## NbMo (Amm2)
BEEF-vdW results
DOS within ~0.2 eV of E_F: 0.684 states/eV per atom